{"compound": "Ti6CoS2", "space_group": "P31m, trigonal", "method": "DFT (LDA)", "density of states within about 0.4 eV of the Fermi level [states/eV per atom]": 0.812}